Computed values

Calculations on tetragonal LaSn<sub>2</sub>Bi (space group #123) with r²SCAN+rVV10 yield a volume-specific absorption cross-section σ<sub>abs</sub>/V of a small sphere in H₂O (400–700 nm) of 14 μm²/μm³ and a volume-specific absorption cross-section σ<sub>abs</sub>/V of a small sphere in H₂O (700–1350 nm) of 3.2 μm²/μm³.